CaCd3 (Pm-3m), (111) surface, 13.2 Å film | GGA-PBEsol (remark: doubtful) | density of states within about 0.2 eV of the Fermi energy: 0.519 states/eV per atom
HfTiGeSi3, (100)-oriented film, about 9 Å thick (on the ordered crystal's own axes) | DFT-LDA | density of states within about 0.2 eV of the Fermi energy: 0.475 states/eV per atom
Mg2Sc (P63/mmc, No. 194) | r2SCAN meta-GGA | density of states within about 0.2 eV of the Fermi energy: 0.975 states/eV per atom
BaFe2PAs(100) slab (I4mm, No. 107), 7.7 Å film | r2SCAN meta-GGA (remark: doubtful) | density of states within about 0.2 eV of the Fermi energy: 1.302 states/eV per atom
Janus PtSSe | DFT-LDA (remark: doubtful) | density of states within about 0.2 eV of the Fermi energy: 0.176 states/eV per atom
δ-hafnium nitride(001) slab, 6.8 Å film | GGA-PBE | density of states within about 0.2 eV of the Fermi energy: 0.350 states/eV per atom
TiAl4(11-20) slab (R-3m, No. 166), 7.3 Å film | r2SCAN meta-GGA (remark: doubtful) | density of states within about 0.2 eV of the Fermi energy: 0.500 states/eV per atom
fluorite-type platinum dialuminide(110) slab (Fm-3m, No. 225), 10.4 Å film | GGA-PBEsol | density of states within about 0.2 eV of the Fermi energy: 0.457 states/eV per atom
Ba4Sr, (100)-oriented film, about 11 Å thick ({210} on the underlying cubic axes) | MS2 | density of states within about 0.2 eV of the Fermi energy: 1.345 states/eV per atom
AgCu(11-20) slab (R-3m, No. 166), 8.3 Å film | GGA-PBEsol | density of states within about 0.2 eV of the Fermi energy: 0.339 states/eV per atom
AlB2N2P(100) slab (Imm2, No. 44), 7.7 Å film | PBE+D3 | density of states within about 0.2 eV of the Fermi energy: 0.142 states/eV per atom
cadmium tin phosphide (R3m, No. 160) | vdW-DF-C09 | density of states within about 0.2 eV of the Fermi energy: 0.132 states/eV per atom
Fe3CoPdNi(010) slab (Cm, No. 8), 5.4 Å film | GGA-PBEsol | density of states within about 0.2 eV of the Fermi energy: 1.057 states/eV per atom | spin polarization near the Fermi level: -67.18 % | largest atomic spin magnetic moment: 2.957 μB
TaNb2N3(10-10) slab (P-62m, No. 189), 13.4 Å film | GGA-PBE | density of states within about 0.2 eV of the Fermi energy: 0.367 states/eV per atom
SbGaSe2Te (R3m, No. 160), two-dimensional structure, 2 layers | DFT-LDA (remark: doubtful) | density of states within about 0.2 eV of the Fermi energy: 0.170 states/eV per atom
WMo4(010) slab (Fmmm, No. 69), 4.4 Å film | DFT-LDA | density of states within about 0.2 eV of the Fermi energy: 0.987 states/eV per atom
Nb2AsP(010) slab (Imm2, No. 44), 6.8 Å film | PW91 | density of states within about 0.2 eV of the Fermi energy: 0.580 states/eV per atom
CoCuSi4(11-20) slab (R-3m, No. 166), 3.8 Å film | GGA-PBE | density of states within about 0.2 eV of the Fermi energy: 0.355 states/eV per atom
cobalt, (0001)-oriented film, about 12 Å thick | GGA-PBEsol | density of states within about 0.2 eV of the Fermi energy: 0.850 states/eV per atom | spin polarization near the Fermi level: -62.86 % | largest atomic spin magnetic moment: 1.772 μB
CuSnO2 (P4mm, No. 99) | DFT-LDA | density of states within about 0.2 eV of the Fermi energy: 0.360 states/eV per atom | average Fermi velocity: 3.763 10⁵ m/s
WMoSi4 (Cmmm), (100) surface, 4.5 Å film | r2SCAN meta-GGA | density of states within about 0.2 eV of the Fermi energy: 0.645 states/eV per atom
Fe2P-type Pt2Ge (P-62m, No. 189) | GGA-PBEsol | density of states within about 0.2 eV of the Fermi energy: 0.223 states/eV per atom
TaNbC2 (R-3m, No. 166) | revPBE | density of states within about 0.2 eV of the Fermi energy: 0.350 states/eV per atom | average Fermi velocity: 7.296 10⁵ m/s
TaNbP2(010) slab (Pmm2, No. 25), 8.3 Å film | r2SCAN meta-GGA | density of states within about 0.2 eV of the Fermi energy: 0.541 states/eV per atom
Na2Au(101) slab (I4/mcm, No. 140), 10.9 Å film | DFT-LDA | density of states within about 0.2 eV of the Fermi energy: 0.310 states/eV per atom
AgCuAl(010) slab (Imm2, No. 44), 6.3 Å film | GGA-PBE | density of states within about 0.2 eV of the Fermi energy: 0.305 states/eV per atom
AlCu (R-3m), (11-20) surface, 6.9 Å film | DFT-LDA | density of states within about 0.2 eV of the Fermi energy: 0.379 states/eV per atom
NbIrGe(010) slab (Pnma, No. 62), 5.9 Å film | GGA-PBE | density of states within about 0.2 eV of the Fermi energy: 0.827 states/eV per atom
orthorhombic nickel germanide(100) slab, 10.6 Å film | RPBE | density of states within about 0.2 eV of the Fermi energy: 0.468 states/eV per atom
InGaNSb (R3m), (11-20) surface, 9.7 Å film | r2SCAN+D3(BJ) | density of states within about 0.2 eV of the Fermi energy: 0.092 states/eV per atom
Pt2GeSi (Pmn21, No. 31) | rSCAN | density of states within about 0.2 eV of the Fermi energy: 0.230 states/eV per atom
FeB-type titanium monosilicide(001) slab, 5.0 Å film | GGA-PBE | density of states within about 0.2 eV of the Fermi energy: 1.270 states/eV per atom